First-principles data

RPBE ΔSCF on r2SCAN+rVV10 geometries predicts that a surface Mo atom (bonded to 10 Mo, and to Cl and W of the adsorbate; 0.1 Å above the adsorbate-free surface's top heavy atom) beside the adsorbed product of the step WCl5 → WCl4* + Cl* on pristine molybdenum (110) substrate (surface coverage 0.89 nm⁻²) (remark: its lab check passed, but had no case like this; the product may have lower forms) has a binding energy of the Mo 3d5/2 photoemission line (zero at the Fermi level, calibrated using one measured line) of 227.84 eV and a ΔEB(Mo 3d5/2) relative to the substrate line of -0.06 eV.